We ran DFT-PBEsol on an atomically thin sheet of ordered InSe0.75S0.25 (remark: doubtful) and found that its IP is 6.06 eV. When a (11-20)-oriented slab of ordered InP0.75As0.25 (thickness ≈ 10 Å, indexed as {110} in the underlying cubic cell) is calculated with r²SCAN+D4, the IP is 5.30 eV.